{"compound": "MoPt2", "space_group": "I4/mmm", "system": "on the lattice of TaPt2", "method": "DFT-LDA", "avg. Fermi velocity vF [10⁵ m/s]": 2.172}